Within RPBE, O at the Σ13 (320)[001] symmetric tilt grain boundary in fcc Cu (1.45 solute atoms per nm²) (remark: the same calculation in r2SCAN missed its lab check) is found to have a minimum segregation energy over all sites, relative to the most stable bulk Cu site (negative if bound) of -0.95 eV.